Calculated properties

Al on Si's site in ZrSiO4 [I41/amd] (charge +1, spin 1, about C2 symmetry, nucleus: Zr with 8 O at 2.06 to 2.30 Å, 2.22 Å from the atom with the most spin, mean of 2 alike) was studied in DD-PBE0 on HSE06 geometries (remark: a lower, rearranged state exists), where its net unpaired spin inside the atomic Voronoi polyhedron equals -0.010 electrons.

N on C's site next to Ti on Si's site in 4H-SiC [P63mc] (4H polytype, charge 0, spin 1/2, on the hexagonal site of C and the quasi-cubic site of Si, about Cs symmetry, nucleus: Si with 4 C at 1.85 to 1.91 Å, 3.22 Å from the atom with the most spin, mean of 2 alike) was studied in HSE06 (remark: the isotropic part lacks core polarization), where its weakest principal silicon-29 hyperfine coupling equals -10.4 MHz, its middle principal silicon-29 HFC value by magnitude equals -11.1 MHz and its ²⁹Si principal hyperfine coupling constant of largest magnitude equals -12.7 MHz.

Within ωB97M-V//r²SCAN+rVV10, the reaction O-Hf(NEt2)3* + H → O-Hf(NEt2)2* + HNEt2 (ligand's removal by a hydrogen atom; following O-H* + Hf(NEt2)4 → O-Hf(NEt2)3* + HNEt2; the grafted Hf is bonded to one O and one OH of the surface) on OH-terminated α-cristobalite SiO2(101), 4.9 single SiOH/nm² (1.63 nm² simulation cell) (remark: not checked against measurements; a lower path may exist; its electronic state is in doubt) is found to have an E_a (relative to the path's starting point) of 0.43 eV.

Within DD-r²SCAN, the Al(Si)–P(Si) pair in Si2N2O [Cmc21] (minimum-energy configuration at every charge state) (remark: not checked against measurements) is found to have a P_min (q = 0), lowest principal value of the elastic dipole tensor P_ij (P > 0 for expansion) of 0.2 eV, a median of the three elastic dipole tensor eigenvalues for the defect with charge 0 (positive when the crystal tends to expand) of 1.1 eV and a P_1 in the 0 charge state (elastic dipole principal values ordered P_1 ≥ P_2 ≥ P_3, positive for dilatation of the crystal) of 3.2 eV.

Within r²SCAN with half a core hole, an O atom (neighbours Zn at 1.95 Å (which has 4 O), Zn at 2.03 Å (4 O), Zn at 2.16 Å (4 O), In at 2.25 Å (6 O)) in amorphous ternary oxide containing indium and zinc in a mole ratio of 1 to 5 (quenched structure 3, no defects, broadening of 1 eV, energy axis shifted so the ZnO peak matches experiment) (remark: not checked against measurements; a learned potential made the glass) is found to have an O K-edge XANES peak height (absolute cross section, peak 1 of 3) of 1.05 Mb, a X-ray absorption cross-section σ at the 2nd of 3 O K-edge peaks of 1.21 Mb and an O K-edge absorption cross section at the 3rd of 3 peaks of 0.52 Mb.

Within PBEsol on HSE06 geometries, Be on Al's site next to Be on Al's site in wurtzite AlN [P63mc] (charge -1, spin 1/2, about Cs symmetry, nucleus: N with 1 Be at 1.77 Å and 2 Al at 1.88 Å, with the most spin) is found to have a ¹⁴N isotropic hyperfine coupling constant of 15.8 MHz, a nitrogen-14 anisotropic hyperfine parameter (A∥ − a)/2 of 29.6 MHz, a C_Q(¹⁴N) of 4.93 MHz and a net unpaired spin inside the atomic Voronoi polyhedron of 0.649 electrons.

Al on Ge's site in alpha-quartz GeO2 [P3121] (charge +1, spin 1, about C2 symmetry, nucleus: Ge with 4 O at 1.71 to 1.86 Å, 1.86 Å from the atom with the most spin, mean of 2 alike) was studied in r²SCAN on HSE06 geometries, where its e²qQ/h of ⁷³Ge equals -49.8 MHz and its net unpaired spin inside the atomic Voronoi polyhedron equals -0.013 electrons.

Within HSE06 on r²SCAN geometries, an Rh atom dissolved interstitially in amorphous HfAl2O5 (charge state q = +2, electron chemical potential at midgap, average over the cells' most stable sites) (remark: not checked against measurements; a learned potential made the glass; the glass settled further in some cells) is found to have a solution energy (atomic Rh reference) of -2.25 eV.

an oxygen vacancy with 2 nearby Hf replaced by 2 La, near the interface of monoclinic HfO2(001) with amorphous SiO2 (located in the monoclinic-phase HfO2, 0.2 Å off interface #1) was studied in HSE06 (remark: one site in one model; the defect moves or rebonds away from this site; a hybrid's energy for a metal is a doubtful reference; not checked against measurements), where its passivation reaction energy (negative if exothermic) exchanging atoms with double hcp La and hcp Hf (Fermi level at mid-gap of monoclinic HfO2) equals 3.76 eV.

Within r2SCAN, the O(C)–O(C) pair in diamond (C) (charge -2, C2h symmetry, atom: one of the defect's two O, with 2 C as neighbours) is found to have a largest eigenvalue of the on-site force-constant matrix (all other atoms held fixed) of 55.3 eV/Å², a middle eigenvalue of the on-site force-constant matrix with all other atoms held fixed of 36.2 eV/Å² and a lowest eigenvalue of the single-atom Hessian (all other atoms frozen) of 11.8 eV/Å².

Na(In) in bixbyite In2O3 [Ia-3] (In site, CN = 6 (O), d_avg = 2.19 Å, M = 1 μB (q = +1), 0 μB (q = 0)) was studied in DD-r²SCAN (remark: the same atoms are lower as another defect; the carrier changes its orbital on the way; such barriers missed their lab check, and real ones can be far lower), where its electron capture barrier E_b (classical, CCD, initial charge state q = +1) equals 0.29 eV and its Marcus activation energy for electron capture by the defect in charge state +1 equals 0.58 eV.

Within LAK on r²SCAN geometries, a Ga atom (bonded to 4 O; 3.80 Å from the defect) at an O vacancy (charge 0; the missing O was bonded to 1 Ga and 2 Zn; nearest metals Zn at 1.6 Å, Zn at 1.6 Å, Ga at 1.6 Å, Zn at 3.2 Å and Zn at 3.4 Å) in amorphous ternary oxide containing gallium and zinc in a mole ratio of 1 to 5 (remark: such values missed their lab check; a learned potential made the glass) is found to have a C_Q (e²qQ/h) of ⁷¹Ga of 10.2 MHz.